DFT results

With LAK on r2SCAN geometries, we obtain for a Ga atom (bonded to 4 O; 3.85 Å from the defect) at an O vacancy (charge +2; the missing O was bonded to 3 In and 1 Ga; nearest metals Ga at 2.3 Å, In at 2.3 Å, In at 2.4 Å, In at 2.7 Å and Ga at 2.9 Å) in a-In-Ga-O (cation ratio In:Ga = 1:2) (remark: such values missed their lab check; a learned potential made the glass) a quadrupole interaction constant C_Q of the ⁷¹Ga nucleus of -26.5 MHz.
With HSE06 on r2SCAN geometries, we obtain for a Ga atom (bonded to 4 O; 3.16 Å from the defect) at an O vacancy (charge 0; the missing O was bonded to 2 In and 2 Ga; nearest metals Ga at 1.0 Å, Ga at 2.2 Å, In at 2.2 Å, In at 2.8 Å and Ga at 3.2 Å) in a-In-Ga-O (cation ratio In:Ga = 1:5) (remark: such values missed their lab check; a learned potential made the glass) a quadrupole interaction constant C_Q of the ⁷¹Ga nucleus of 27.6 MHz.
With HSE06 on r2SCAN geometries, we obtain for a Ga atom (with a share of the trapped electrons; neighbours O at 1.84, 1.94 and 2.00 Å; nearest metal Ga at 2.46 Å; 1.52 Å from the defect) at an O vacancy (charge 0; the missing O was bonded to 3 Ga; nearest metals Ga at 1.5 Å, Ga at 1.6 Å, Ga at 2.1 Å, Ga at 3.6 Å and Ga at 3.7 Å) in a-Ga-Zn-O (cation ratio Ga:Zn = 5:1) (remark: such values missed their lab check; a learned potential made the glass) a quadrupole interaction constant C_Q of the ⁷¹Ga nucleus of -38.4 MHz and an electric field gradient asymmetry parameter of 0.48.
With HSE06 on r2SCAN geometries, we obtain for a Ga atom (bonded to 4 O; 2.80 Å from the defect) at an O vacancy (charge 0; the missing O was bonded to 1 In, 2 Ga and 1 Zn; nearest metals Ga at 1.5 Å, Zn at 1.8 Å, In at 2.3 Å, Ga at 2.8 Å and Zn at 3.1 Å) in amorphous mixed oxide of indium, gallium and zinc in the atomic proportions 1:4:1 (remark: such values missed their lab check; a learned potential made the glass; the sign means little, as η is near 1) a quadrupole interaction constant C_Q of the ⁷¹Ga nucleus of 14.7 MHz.
Calculations on a Ga atom (bonded to 4 O; 2.67 Å from the defect) at an O vacancy (charge +2; the missing O was bonded to 3 Ga; nearest metals Ga at 2.3 Å, Ga at 2.4 Å, Ga at 2.7 Å, Zn at 2.9 Å and Ga at 3.1 Å) in a-Ga-Zn-O (cation ratio Ga:Zn = 2:1) with HSE06 on r2SCAN geometries (remark: such values missed their lab check; a learned potential made the glass; includes a lasting rearrangement of the glass) yield a quadrupole interaction constant C_Q of the ⁷¹Ga nucleus of -21.4 MHz.
With r²SCAN, we obtain for a Ga atom (bonded to 4 O; 3.93 Å from the defect) at interstitial H (charge -1; as H on metal; nearest metals Ga at 1.6 Å, In at 2.2 Å, Zn at 2.6 Å, Zn at 2.7 Å and Ga at 3.6 Å) in amorphous mixed oxide of indium, gallium and zinc in the atomic proportions 1:1:2 (remark: such values missed their lab check; a learned potential made the glass; usually not the lowest form at this charge; includes a lasting rearrangement of the glass; the sign means little, as η is near 1) a quadrupole interaction constant C_Q of the ⁷¹Ga nucleus of 8.0 MHz and an electric field gradient asymmetry parameter of 0.99.
Calculations on a Ga atom (bonded to 5 O; 2.35 Å from the defect) at interstitial H (charge +1; as a hydroxyl; nearest metals Ga at 2.4 Å, Ga at 2.4 Å, In at 2.8 Å, In at 2.9 Å and Ga at 3.0 Å) in a-In-Ga-O (cation ratio In:Ga = 1:1) with LAK on r2SCAN geometries (remark: such values missed their lab check; a learned potential made the glass; includes a lasting rearrangement of the glass) yield a quadrupole interaction constant C_Q of the ⁷¹Ga nucleus of 14.8 MHz.
With LAK on r2SCAN geometries, we obtain for a Ga atom (bonded to 4 O at 1.82 to 1.85 Å) in amorphous mixed oxide of indium, gallium and zinc in the atomic proportions 3:2:1 (defect-free, quenched sample 6) (remark: such values missed their lab check; a learned potential made the glass) a quadrupole interaction constant C_Q of the ⁷¹Ga nucleus of 15.8 MHz.
With HSE06 on r2SCAN geometries, we obtain for a Ga atom (bonded to 4 O; 3.62 Å from the defect) at an O vacancy holding two H (charge 0; as two H on metals; the missing O was bonded to 4 Zn; nearest metals Zn at 1.6 Å, Zn at 1.8 Å, Zn at 2.3 Å, Zn at 2.6 Å and Zn at 3.4 Å) in a-Ga-Zn-O (cation ratio Ga:Zn = 1:2) (remark: such values missed their lab check; a learned potential made the glass) a quadrupole interaction constant C_Q of the ⁷¹Ga nucleus of -13.7 MHz.
With r²SCAN, we obtain for a Ga atom (bonded to 5 O; 3.01 Å from the defect) at interstitial H (charge -1; as H on metal; nearest metals Ga at 1.6 Å, Ga at 1.8 Å, Ga at 2.8 Å, Ga at 2.8 Å and Ga at 3.0 Å) in Ga2O3 in the amorphous state (remark: such values missed their lab check; a learned potential made the glass; usually not the lowest form at this charge; includes a lasting rearrangement of the glass) a quadrupole interaction constant C_Q of the ⁷¹Ga nucleus of -12.6 MHz and an electric field gradient asymmetry parameter of 0.44.
With r²SCAN, we obtain for a Ga atom (bonded to 4 O; 3.55 Å from the defect) at interstitial H (charge -1; as H on metal; nearest metals Zn at 1.6 Å, Zn at 2.0 Å, Zn at 3.2 Å, Ga at 3.2 Å and Zn at 3.5 Å) in a-Ga-Zn-O (cation ratio Ga:Zn = 1:1) (remark: such values missed their lab check; a learned potential made the glass; usually not the lowest form at this charge) a quadrupole interaction constant C_Q of the ⁷¹Ga nucleus of 11.8 MHz and an electric field gradient asymmetry parameter of 0.79.
Calculations on a Ga atom (bonded to 6 O; 3.72 Å from the defect) at an O vacancy holding one H (charge +1; as H on metal; the missing O was bonded to 4 In; nearest metals In at 2.2 Å, In at 2.2 Å, In at 2.4 Å, In at 2.6 Å and In at 3.6 Å) in a-In-Ga-O (cation ratio In:Ga = 2:1) with HSE06 on r2SCAN geometries (remark: such values missed their lab check; a learned potential made the glass) yield a quadrupole interaction constant C_Q of the ⁷¹Ga nucleus of -12.3 MHz.